First-principles data

Formula; Space group; Case; Method; Result
NbMoO4; P-421m; gap: HSE06, wavelength: 633, thickness: 200; r²SCAN+U; calculated EP at the smallest direct gap 0.03 eV
skutterudite NiP3; -; -; r²SCAN with the coupling to phonons; electronic heat capacity coefficient calculated with r2SCAN, after any correction for spin-orbit interaction 7.39 mJ/(mol K²)